In-Ga-O in the amorphous phase (In:Ga at. ratio 1:5), O atom (bonded to 1 In and 3 Ga; 3.06 Å from the defect) at interstitial H (charge -1; as a hydroxyl; nearest metals In at 2.5 Å, Ga at 2.6 Å, Ga at 2.6 Å, In at 3.0 Å and Ga at 3.2 Å)
functional: LAK on r2SCAN geometries
remark: such values missed their lab check; a learned potential made the glass; metals trap two of the electrons, and in HSE06 such forms are almost never as stable as charge +1
¹⁷O quadrupole coupling constant (C_Q): 3.74 MHz

Ga-Zn-O in the amorphous phase (Ga:Zn at. ratio 5:1), O atom (bonded to 2 Ga and 1 Zn at 1.85 to 2.05 Å), pristine, quenched model 6
functional: r2SCAN
remark: such values missed their lab check; a learned potential made the glass
¹⁷O quadrupole coupling constant (C_Q): 5.10 MHz
η_Q: 0.89

a-In–Ga–Zn–O with cation ratio In:Ga:Zn = 1:2:1, O atom (bonded to 1 In and 2 Ga at 1.82 to 2.10 Å) (the highest in coupling of 3 such), pristine, quenched model 5
functional: r2SCAN
remark: such values missed their lab check; a learned potential made the glass
¹⁷O quadrupole coupling constant (C_Q): 5.55 MHz
η_Q: 0.46

a-In–Ga–Zn–O with cation ratio In:Ga:Zn = 3:2:1, O atom (bonded to 1 In, 2 Ga and 1 Zn at 1.91 to 2.30 Å), pristine, quenched model 5
functional: r2SCAN
remark: such values missed their lab check; a learned potential made the glass; the sign means little, as η is near 1
¹⁷O quadrupole coupling constant (C_Q): -3.59 MHz
η_Q: 0.94

In-Zn-O in the amorphous phase (In:Zn at. ratio 5:1), O atom (bonded to 3 In and 1 Zn; 2.68 Å from the defect) at an O vacancy with one H 2.3 Å away (charge -1; as H on metal; the missing O was bonded to 1 In and 2 Zn; the metals nearest to the vacant site are Zn at 1.5 Å, Zn at 1.6 Å, In at 1.8 Å, In at 3.0 Å and In at 3.7 Å)
functional: LAK on r2SCAN geometries
remark: such values missed their lab check; a learned potential made the glass; it may ionize in a larger cell; metals trap two of the electrons, and in HSE06 such forms are almost never as stable as charge +1
¹⁷O quadrupole coupling constant (C_Q): -2.05 MHz

a-In–Ga–Zn–O with cation ratio In:Ga:Zn = 1:3:6, O atom (bonded to 1 Ga and 3 Zn; 3.96 Å from the defect) at interstitial H (charge -1; as H on metal; nearest metals Zn at 1.6 Å, Zn at 1.8 Å, Zn at 2.6 Å, Ga at 2.9 Å and Ga at 3.4 Å)
functional: HSE06 on r2SCAN geometries
remark: such values missed their lab check; a learned potential made the glass; usually not the lowest form at this charge; includes a lasting rearrangement of the glass
¹⁷O quadrupole coupling constant (C_Q): -3.00 MHz

Ga-Zn-O in the amorphous phase (Ga:Zn at. ratio 1:2), O atom (bonded to 1 Ga and 2 Zn; 2.92 Å from the defect) at an O vacancy holding two H (charge 0; as two H on metals; the missing O was bonded to 1 Ga and 3 Zn; nearest metals Zn at 2.0 Å, Ga at 2.2 Å, Zn at 2.3 Å, Zn at 2.3 Å and Ga at 3.3 Å)
functional: LAK on r2SCAN geometries
remark: such values missed their lab check; a learned potential made the glass
¹⁷O quadrupole coupling constant (C_Q): 4.06 MHz

a-In–Ga–Zn–O with cation ratio In:Ga:Zn = 4:1:1, O atom (bonded to 3 In and 1 Zn; 3.14 Å from the defect) at interstitial H (charge +1; as a hydroxyl; nearest metals Ga at 2.3 Å, Ga at 2.6 Å, In at 2.7 Å, Zn at 3.2 Å and In at 3.2 Å)
functional: HSE06 on r2SCAN geometries
remark: such values missed their lab check; a learned potential made the glass
¹⁷O quadrupole coupling constant (C_Q): -3.20 MHz

In-Zn-O in the amorphous phase (In:Zn at. ratio 1:5), O atom (bonded to 4 Zn; 2.69 Å from the defect) at two interstitial H from a split H2 (charge 0; as one H on metal and a hydroxyl; the metals nearest to either H are Zn at 1.7 Å, Zn at 1.7 Å, Zn at 2.3 Å, Zn at 2.4 Å and Zn at 2.6 Å)
functional: HSE06 on r2SCAN geometries
remark: such values missed their lab check; a learned potential made the glass
¹⁷O quadrupole coupling constant (C_Q): 2.64 MHz

a-In–Ga–Zn–O with cation ratio In:Ga:Zn = 1:4:1, O atom (bonded to 1 In and 2 Ga; 3.96 Å from the defect) at interstitial H (charge +1; as a hydroxyl; nearest metals Ga at 2.5 Å, Ga at 2.6 Å, Ga at 2.6 Å, Ga at 3.1 Å and Ga at 3.2 Å)
functional: r2SCAN
remark: such values missed their lab check; a learned potential made the glass
¹⁷O quadrupole coupling constant (C_Q): 4.43 MHz
η_Q: 0.80

amorphous Ga-Zn oxide (Ga:Zn = 1:1), O atom (bonded to 2 Ga and 2 Zn; 3.91 Å from the defect) at interstitial H (charge -1; as a hydroxyl; nearest metals Zn at 2.3 Å, Zn at 2.5 Å, Zn at 2.6 Å, Zn at 2.6 Å and Ga at 2.8 Å)
functional: HSE06 on r2SCAN geometries
remark: such values missed their lab check; a learned potential made the glass; metals trap two of the electrons
¹⁷O quadrupole coupling constant (C_Q): 3.80 MHz

amorphous In-Zn oxide (In:Zn = 1:1), O atom (bonded to 2 In and 2 Zn at 1.89 to 2.58 Å), defect-free, quenched sample 7
functional: HSE06 on r2SCAN geometries
remark: such values missed their lab check; a learned potential made the glass; the sign means little, as η is near 1
¹⁷O quadrupole coupling constant (C_Q): -2.33 MHz

amorphous InGaZnO4 of low density (5.24 g/cm³), O atom (bonded to 1 In, 1 Ga and 2 Zn; 3.43 Å from the defect) at interstitial H (charge -1; as a hydroxyl; nearest metals Zn at 2.5 Å, Zn at 2.6 Å, In at 2.8 Å, Ga at 2.9 Å and Zn at 3.1 Å)
functional: HSE06 on r2SCAN geometries
remark: such values missed their lab check; a learned potential made the glass; the structure isn't a minimum in HSE06; metals trap two of the electrons, and in HSE06 such forms are almost never as stable as charge +1
¹⁷O quadrupole coupling constant (C_Q): 3.88 MHz

Ga-Zn-O in the amorphous phase (Ga:Zn at. ratio 1:5), O atom (bonded to 3 Zn; to 4 Zn without the defect; 2.67 Å from the defect) at an O vacancy holding one H (charge +1; as H on metal; the missing O was bonded to 4 Zn; nearest metals Zn at 1.9 Å, Zn at 2.0 Å, Zn at 2.0 Å, Zn at 2.4 Å and Zn at 3.1 Å)
functional: HSE06 on r2SCAN geometries
remark: such values missed their lab check; a learned potential made the glass
¹⁷O quadrupole coupling constant (C_Q): 2.97 MHz

a-In–Ga–Zn–O with cation ratio In:Ga:Zn = 5:1:3, O atom (bonded to 2 In and 2 Zn at 1.97 to 2.16 Å), pristine, quenched model 5
functional: r2SCAN
remark: such values missed their lab check; a learned potential made the glass
¹⁷O quadrupole coupling constant (C_Q): -1.70 MHz
η_Q: 0.63

In-Ga-O in the amorphous phase (In:Ga at. ratio 1:1), O atom (bonded to 2 In and 2 Ga; 3.25 Å from the defect) at interstitial H (charge +1; as a hydroxyl; nearest metals Ga at 2.3 Å, Ga at 2.5 Å, In at 2.7 Å, In at 2.8 Å and Ga at 3.3 Å)
functional: LAK on r2SCAN geometries
remark: such values missed their lab check; a learned potential made the glass; includes a lasting rearrangement of the glass
¹⁷O quadrupole coupling constant (C_Q): 2.17 MHz

a-In–Ga–Zn–O with cation ratio In:Ga:Zn = 2:1:3, O atom (neighbours Ga at 1.87 Å (which has 5 O), Zn at 1.95 Å (4 O), In at 2.03 Å (5 O); 2.87 Å from the defect) at interstitial H (charge -1; as H on metal; nearest metals Zn at 1.5 Å, Zn at 1.8 Å, Zn at 1.9 Å, Zn at 2.9 Å and Zn at 3.4 Å)
functional: r2SCAN
remark: such values missed their lab check; a learned potential made the glass; usually not the lowest form at this charge; includes a lasting rearrangement of the glass
¹⁷O quadrupole coupling constant (C_Q): 4.24 MHz
η_Q: 0.30

amorphous In-Ga-Zn oxide (In:Ga:Zn = 5:1:6), O atom (neighbours In at 2.03 Å (which has 5 O), In at 2.05 Å (5 O), In at 2.08 Å (5 O); 3.04 Å from the defect) at interstitial H (charge -1; as H on metal; nearest metals Zn at 1.7 Å, Zn at 1.9 Å, In at 2.3 Å, Zn at 2.5 Å and Zn at 3.1 Å)
functional: r2SCAN
remark: such values missed their lab check; a learned potential made the glass; usually not the lowest form at this charge; includes a lasting rearrangement of the glass
¹⁷O quadrupole coupling constant (C_Q): 4.58 MHz
η_Q: 0.29

a-In–Ga–Zn–O with cation ratio In:Ga:Zn = 2:3:1, O atom (bonded to 2 In and 1 Ga; 2.80 Å from the defect) at an O vacancy holding one H (charge +1; as H on metal; the missing O was bonded to 1 In, 1 Ga and 2 Zn; nearest metals Zn at 1.9 Å, Zn at 2.0 Å, Ga at 2.1 Å, In at 2.4 Å and In at 3.3 Å)
functional: LAK on r2SCAN geometries
remark: such values missed their lab check; a learned potential made the glass
¹⁷O quadrupole coupling constant (C_Q): 5.56 MHz

a-In–Ga–Zn–O with cation ratio In:Ga:Zn = 1:1:4, O atom (bonded to 2 In, 1 Ga and 1 Zn; 2.89 Å from the defect) at an O vacancy with one H 3.6 Å away (charge -1; as H on metal; the missing O was bonded to 2 In and 2 Zn; the metals nearest to the vacant site are In at 1.8 Å, In at 2.1 Å, Zn at 2.3 Å, Zn at 2.4 Å and In at 3.5 Å)
functional: r2SCAN
remark: such values missed their lab check; a learned potential made the glass; it may ionize in a larger cell; metals trap two of the electrons, and in HSE06 such forms are almost never as stable as charge +1
¹⁷O quadrupole coupling constant (C_Q): -1.80 MHz
η_Q: 0.45

amorphous In-Ga-Zn oxide (In:Ga:Zn = 3:1:1), O atom (bonded to 1 In, 1 Ga and 1 Zn; 2.92 Å from the defect) at an O vacancy with one H 3.9 Å away (charge +1; as H on metal; the missing O was bonded to 1 In and 3 Zn; the metals nearest to the vacant site are Zn at 2.0 Å, Zn at 2.1 Å, Zn at 2.4 Å, In at 2.5 Å and In at 3.0 Å)
functional: LAK on r2SCAN geometries
remark: such values missed their lab check; a learned potential made the glass
¹⁷O quadrupole coupling constant (C_Q): 4.24 MHz

amorphous In-Ga-Zn oxide (In:Ga:Zn = 1:3:2), O atom (bonded to 1 In, 2 Ga and 1 Zn; 3.02 Å from the defect) at interstitial H (charge +1; as a hydroxyl; nearest metals Zn at 2.5 Å, Zn at 2.5 Å, In at 2.6 Å, In at 2.7 Å and In at 2.8 Å)
functional: HSE06 on r2SCAN geometries
remark: such values missed their lab check; a learned potential made the glass
¹⁷O quadrupole coupling constant (C_Q): -1.19 MHz

a-In–Ga–Zn–O with cation ratio In:Ga:Zn = 10:1:1, O atom (bonded to 3 In and 1 Zn; 3.10 Å from the defect) at an O vacancy with one H 2.7 Å away (charge -1; as H on metal; the missing O was bonded to 3 In; the metals nearest to the vacant site are Ga at 1.6 Å, In at 2.1 Å, In at 2.1 Å, In at 2.2 Å and In at 3.9 Å)
functional: LAK on r2SCAN geometries
remark: such values missed their lab check; a learned potential made the glass; it may ionize in a larger cell; metals trap two of the electrons, and in HSE06 such forms are almost never as stable as charge +1
¹⁷O quadrupole coupling constant (C_Q): 2.15 MHz

In-Zn-O in the amorphous phase (In:Zn at. ratio 2:1), O atom (bonded to 3 In and 1 Zn at 2.08 to 2.24 Å), pristine, quenched model 4
functional: r2SCAN
remark: such values missed their lab check; a learned potential made the glass
¹⁷O quadrupole coupling constant (C_Q): -3.28 MHz
η_Q: 0.70